Within LDA + Kubo-Greenwood on PBEsol geometries, Ta randomly substituted for Ir in cubic Ir in Fm-3m, #225 (mean over directions with stationary atoms, 2.9 defects for every 100 sites of the host lattice) (remark: spin-orbit coupling, which is left out, would probably raise it) is found to have a residual (zero-temperature) resistivity of 7.7 uOhm cm and a residual resistivity per unit defect concentration of 2.7 μΩ cm per % of sites.
Within PBEsol + Kubo-Greenwood, randomly distributed Ni vacancies in cubic AlNi3 in Pm-3m, #221 (5.8 defects per 100 total sites or 8% of Ni sites, initial moments parallel, no phonons, isotropic average, spin-up and spin-down conductivities summed) (remark: spin mixing could raise it; spin-orbit coupling, which is left out, would probably raise it; any ferromagnetism of this host is weak, and may not be real) is found to have a residual (zero-temperature) resistivity of 38.7 uOhm cm and a residual resistivity per unit defect concentration of 6.7 μΩ cm per % of sites.
Sn randomly substituted for Al in cubic AlNi in Pm-3m, #221 (mean over directions with stationary atoms, defect-to-lattice-site ratio 25.0:100, or 50% of the aluminum positions) was studied in r2SCAN + Kubo-Greenwood on PBEsol geometries (remark: the lattice partly rebuilt itself on relaxing; a cell changed shape, which a film might not allow), where its residual (zero-temperature) resistivity equals 37.4 uOhm cm and its residual resistivity per unit defect concentration equals 1.5 μΩ cm per % of sites.
Ta60Ti15N25 (amorphous) (generated by the melt-quench method, ionic motion neglected) was studied in r2SCAN + Kubo-Greenwood on PBEsol geometries (remark: this method missed its lab check on glasses; a learned potential made the glass), where its ρ(T → 0) equals 197 uOhm cm.
Al randomly substituted for Si in orthorhombic NiSi in Pnma, #62 (mean over directions with stationary atoms, defect-to-lattice-site ratio 6.2:100, or 12% of the silicon positions) was studied in r2SCAN + Kubo-Greenwood on PBEsol geometries (remark: over 15% unsure, as the sampled cells differ; the extrapolation to zero broadening is over 20% unsure), where its residual (zero-temperature) resistivity equals 15.0 uOhm cm and its residual resistivity per unit defect concentration equals 2.4 μΩ cm per % of sites.
Within r2SCAN + Kubo-Greenwood on PBEsol geometries, Ir36Ta24N40 (amorphous) (generated by the melt-quench method, ionic motion neglected) (remark: this method missed its lab check on glasses; the true value may be far higher, owing to localization; some light atoms bonded to each other; its elements have begun to separate, so it may depend on the cell's size; not fully relaxed; a learned potential made the glass) is found to have a ρ(T → 0) of 383 uOhm cm.
Within r2SCAN + Kubo-Greenwood on PBEsol geometries, amorphous Ta36Si24C40 (melt-quenched, atoms at rest) (remark: this method missed its lab check on glasses; glasses richer in Si come out far too low; some light atoms bonded to each other; a learned potential made the glass) is found to have a ρ(T → 0) of 236 uOhm cm.
Co randomly substituted for Si in cubic CoSi2 in Fm-3m, #225 (12.1 defects per 100 total sites or 18% of Si sites, initial moments parallel, no phonons, isotropic average, spin-up and spin-down conductivities summed) was studied in r2SCAN + Kubo-Greenwood on PBEsol geometries (remark: spin mixing could raise it; this functional tends to overestimate metals' moments), where its residual (zero-temperature) resistivity equals 151 uOhm cm and its residual resistivity per unit defect concentration equals 13 μΩ cm per % of sites.
Randomly placed Cu atoms on W sites in W in Im-3m (3.0 per 100 lattice sites, atoms at rest, averaged over directions) was studied in LDA + Kubo-Greenwood on PBEsol geometries (remark: spin-orbit coupling, which is left out, would probably raise it), where its residual (zero-temperature) resistivity equals 22.1 uOhm cm and its residual resistivity per unit defect concentration equals 7.4 μΩ cm per % of sites.
Randomly placed Cl atoms on Mo sites in Mo3Si in Pm-3n (6.2 per 100 lattice sites, or 8% of the Mo sites, atoms at rest, averaged over directions) was studied in LDA + Kubo-Greenwood on PBEsol geometries (remark: many defects may have changed form on relaxing), where its residual (zero-temperature) resistivity equals 86.2 uOhm cm and its residual resistivity per unit defect concentration equals 14 μΩ cm per % of sites.
Within LDA + Kubo-Greenwood on PBEsol geometries, Ag randomly substituted for Ta in cubic Ta in Im-3m, #229 (mean over directions with stationary atoms, 6.0 defects for every 100 sites of the host lattice) is found to have a residual (zero-temperature) resistivity of 27.4 uOhm cm and a residual resistivity per unit defect concentration of 4.6 μΩ cm per % of sites.
Within PBEsol + Kubo-Greenwood, S randomly substituted for N in cubic TiN in Fm-3m, #225 (mean over directions with stationary atoms, defect-to-lattice-site ratio 12.0:100, or 24% of the nitrogen positions) is found to have a residual (zero-temperature) resistivity of 88.0 uOhm cm and a residual resistivity per unit defect concentration of 7.3 μΩ cm per % of sites.